| crystal | case | theory | remark | result |
|---|---|---|---|---|
| amorphous oxide with a metal composition of In:Ga:Zn = 3:2:1 | O atom (neighbours Ga at 1.79 Å (which has 4 O), Zn at 2.01 Å (5 O), In at 2.06 Å (5 O)), defect-free, quenched sample 6, 1 eV broadening, energy scale calibrated to ZnO's measured peak | r2SCAN with half a core hole | such values missed their lab check; a learned potential made the glass | onset energy of the oxygen K-edge NEXAFS spectrum at the 0.25 Mb level 531.94 eV; O K-edge XAS centroid (528–548 eV) 538.94 eV; O K-edge XAS peak position (1st of 3 peaks) 534.4 eV; O K-edge photoabsorption peak location (no. 2 of 3) 537.2 eV; position of the 3rd of 3 oxygen K-edge X-ray absorption peaks 545.6 eV |
| amorphous oxide with a metal composition of In:Ga:Zn = 3:1:2 | random O atom, defect-free | LAK with a full core hole on r2SCAN geometries | such values missed their lab check; a learned potential made the glass | mean E_onset at the O K edge (5 sites bonded to 2 In + 1 Zn, threshold 0.25 Mb, broadening 1 eV, calibrated to expt. ZnO peak) 531.21 eV; mean E_onset at the O K edge (4 sites bonded to 2 In + 2 Zn, threshold 0.25 Mb, broadening 1 eV, calibrated to expt. ZnO peak) 531.55 eV; site-averaged O K-edge XANES onset energy (5 sites with 3 In nearest neighbors, 0.25 Mb cross-section criterion, 1 eV broadening, energy scale aligned with the measured ZnO peak) 531.29 eV; mean E_onset at the O K edge (3 sites bonded to 3 In + 1 Ga, threshold 0.25 Mb, broadening 1 eV, calibrated to expt. ZnO peak) 531.59 eV; mean E_onset at the O K edge (11 sites bonded to 3 In + 1 Zn, threshold 0.25 Mb, broadening 1 eV, calibrated to expt. ZnO peak) 531.70 eV; arithmetic mean of the oxygen K-edge onsets of the 7 sites with bonds to 1 indium, 1 gallium and 1 zinc atoms (defined at 0.25 Mb, 1 eV spectral broadening, energy axis calibrated with the measured ZnO peak) 531.91 eV |
| amorphous Ga-Zn oxide (Ga:Zn = 1:5) | O atom (neighbours Zn at 1.80 Å (which has 3 O), Ga at 1.91 Å (4 O), Zn at 2.08 Å (4 O); 2.21 Å from the defect) at an O vacancy (charge +2; the missing O was bonded to 1 Ga and 3 Zn; nearest metals Ga at 2.0 Å, Zn at 2.1 Å, Zn at 2.6 Å, Zn at 2.7 Å and Ga at 3.2 Å), 1 eV broadening, energy scale calibrated to ZnO's measured peak | LAK with a full core hole on r2SCAN geometries | such values missed their lab check; a learned potential made the glass | onset energy of the oxygen K-edge NEXAFS spectrum at the 0.25 Mb level 531.26 eV; O K-edge XAS centroid (528–548 eV) 538.76 eV; O K-edge XAS peak position (1st of 4 peaks) 532.7 eV; O K-edge photoabsorption peak location (no. 2 of 4) 535.4 eV; position of the 3rd of 4 oxygen K-edge X-ray absorption peaks 543.5 eV; O K-edge XANES peak energy (peak 4 of 4) 546.9 eV |
| amorphous Ga-Zn oxide (Ga:Zn = 2:1) | O atom (neighbours Ga at 1.77 Å (which has 4 O), Ga at 1.85 Å (3 O), Zn at 2.20 Å (5 O); 3.14 Å from the defect) at an O vacancy (charge 0; the missing O was bonded to 2 Ga and 2 Zn; nearest metals Ga at 1.6 Å, Ga at 1.8 Å, Zn at 2.5 Å, Zn at 2.6 Å and Zn at 2.8 Å), 1 eV broadening, energy scale calibrated to ZnO's measured peak | LAK with a full core hole on r2SCAN geometries | such values missed their lab check; a learned potential made the glass | onset energy of the oxygen K-edge NEXAFS spectrum at the 0.25 Mb level 531.49 eV; O K-edge XAS centroid (528–548 eV) 538.88 eV; O K-edge XAS peak position (1st of 4 peaks) 533.7 eV; O K-edge photoabsorption peak location (no. 2 of 4) 535.7 eV; position of the 3rd of 4 oxygen K-edge X-ray absorption peaks 538.1 eV; O K-edge XANES peak energy (peak 4 of 4) 546.6 eV |
| amorphous Ga-Zn oxide (Ga:Zn = 5:1) | O atom (neighbours Ga at 1.84 Å (which has 4 O), Ga at 1.86 Å (4 O), Ga at 2.16 Å (5 O), Zn at 2.29 Å (5 O)), defect-free, quenched sample 2, 1 eV broadening, energy scale calibrated to ZnO's measured peak | r2SCAN with a full core hole | such values missed their lab check; a learned potential made the glass | onset energy of the oxygen K-edge NEXAFS spectrum at the 0.25 Mb level 532.91 eV; O K-edge XAS centroid (528–548 eV) 538.53 eV; O K-edge XAS peak position (1st of 2 peaks) 534.8 eV; O K-edge photoabsorption peak location (no. 2 of 2) 541.3 eV |
| amorphous Ga-Zn-O with Ga:Zn = 1:1 | O atom (neighbours Ga at 1.89 Å (which has 4 O), Ga at 1.89 Å (4 O), Zn at 2.09 Å (5 O), Zn at 2.16 Å (4 O)), defect-free, quenched sample 5, 1 eV broadening, energy scale calibrated to ZnO's measured peak | r2SCAN with a full core hole | such values missed their lab check; a learned potential made the glass | onset energy of the oxygen K-edge NEXAFS spectrum at the 0.25 Mb level 533.13 eV; O K-edge XAS centroid (528–548 eV) 538.56 eV; O K-edge XAS peak position (1st of 2 peaks) 535.3 eV; O K-edge photoabsorption peak location (no. 2 of 2) 544.2 eV |
| amorphous oxide with a metal composition of In:Ga:Zn = 4:2:3 | O atom (neighbours Ga at 1.87 Å (which has 4 O), In at 2.13 Å (6 O), In at 2.16 Å (5 O)), defect-free, quenched sample 6, 1 eV broadening, energy scale calibrated to ZnO's measured peak | r2SCAN with half a core hole | such values missed their lab check; a learned potential made the glass | onset energy of the oxygen K-edge NEXAFS spectrum at the 0.25 Mb level 531.55 eV; O K-edge XAS centroid (528–548 eV) 538.87 eV; O K-edge XAS peak position (1st of 6 peaks) 533.6 eV; O K-edge photoabsorption peak location (no. 2 of 6) 535.5 eV; position of the 3rd of 6 oxygen K-edge X-ray absorption peaks 538.4 eV; O K-edge XANES peak energy (peak 4 of 6) 540.6 eV |
| amorphous oxide with a metal composition of In:Ga:Zn = 1:4:1 | O atom (neighbours Ga at 1.84 Å (which has 4 O), Ga at 1.89 Å (4 O), Ga at 1.90 Å (4 O)), defect-free, quenched sample 8, 1 eV broadening, energy scale calibrated to ZnO's measured peak | r2SCAN with half a core hole | such values missed their lab check; a learned potential made the glass | onset energy of the oxygen K-edge NEXAFS spectrum at the 0.25 Mb level 533.38 eV; O K-edge XAS centroid (528–548 eV) 539.14 eV; O K-edge XAS peak position (1st of 3 peaks) 535.9 eV; O K-edge photoabsorption peak location (no. 2 of 3) 539.0 eV; position of the 3rd of 3 oxygen K-edge X-ray absorption peaks 545.0 eV |
| amorphous oxide with a metal composition of In:Ga:Zn = 2:2:1 | O atom (neighbours Zn at 1.90 Å (which has 3 O), In at 2.05 Å (5 O), Zn at 2.09 Å (4 O)), defect-free, quenched sample 7, 1 eV broadening, energy scale calibrated to ZnO's measured peak | LAK with a full core hole on r2SCAN geometries | such values missed their lab check; a learned potential made the glass | onset energy of the oxygen K-edge NEXAFS spectrum at the 0.25 Mb level 530.94 eV; O K-edge XAS centroid (528–548 eV) 538.24 eV; O K-edge XAS peak position (1st of 4 peaks) 532.8 eV; O K-edge photoabsorption peak location (no. 2 of 4) 536.5 eV; position of the 3rd of 4 oxygen K-edge X-ray absorption peaks 539.0 eV; O K-edge XANES peak energy (peak 4 of 4) 545.4 eV |
| amorphous oxide with a metal composition of In:Ga:Zn = 1:3:2 | O atom (neighbours Ga at 1.86 Å (which has 4 O), Ga at 1.92 Å (4 O), Ga at 1.95 Å (3 O); 2.98 Å from the defect) at an O vacancy (charge 0; the missing O was bonded to 2 Ga and 1 Zn; nearest metals Ga at 1.6 Å, Ga at 1.7 Å, Zn at 1.8 Å, Ga at 3.7 Å and Zn at 3.9 Å), 1 eV broadening, energy scale calibrated to ZnO's measured peak | r2SCAN with a full core hole | such values missed their lab check; a learned potential made the glass | onset energy of the oxygen K-edge NEXAFS spectrum at the 0.25 Mb level 532.46 eV; O K-edge XAS centroid (528–548 eV) 538.77 eV; O K-edge XAS peak position (1st of 3 peaks) 534.7 eV; O K-edge photoabsorption peak location (no. 2 of 3) 537.7 eV; position of the 3rd of 3 oxygen K-edge X-ray absorption peaks 547.2 eV |
| amorphous oxide with a metal composition of In:Ga:Zn = 1:1:2 | O atom (neighbours Zn at 1.91 Å (which has 4 O), Zn at 2.02 Å (4 O), Zn at 2.03 Å (4 O), In at 2.19 Å (5 O)), defect-free, quenched sample 8, 1 eV broadening, energy scale calibrated to ZnO's measured peak | r2SCAN with a full core hole | such values missed their lab check; a learned potential made the glass | onset energy of the oxygen K-edge NEXAFS spectrum at the 0.25 Mb level 532.28 eV; O K-edge XAS centroid (528–548 eV) 538.35 eV; O K-edge XAS peak position (1st of 3 peaks) 533.8 eV; O K-edge photoabsorption peak location (no. 2 of 3) 535.8 eV; position of the 3rd of 3 oxygen K-edge X-ray absorption peaks 538.3 eV |
| amorphous oxide with a metal composition of In:Ga:Zn = 2:1:3 | O atom (neighbours Zn at 1.93 Å (which has 4 O), Zn at 2.01 Å (3 O), Ga at 2.02 Å (4 O), Zn at 2.02 Å (4 O); 2.64 Å from the defect) at an O vacancy (charge 0; the missing O was bonded to 2 In, 1 Ga and 1 Zn; nearest metals In at 1.7 Å, Zn at 1.9 Å, Ga at 2.1 Å, In at 2.7 Å and Zn at 3.7 Å), 1 eV broadening, energy scale calibrated to ZnO's measured peak | r2SCAN with half a core hole | such values missed their lab check; a learned potential made the glass | onset energy of the oxygen K-edge NEXAFS spectrum at the 0.25 Mb level 531.12 eV; O K-edge XAS centroid (528–548 eV) 538.98 eV; O K-edge XAS peak position (1st of 2 peaks) 536.4 eV; O K-edge photoabsorption peak location (no. 2 of 2) 540.6 eV |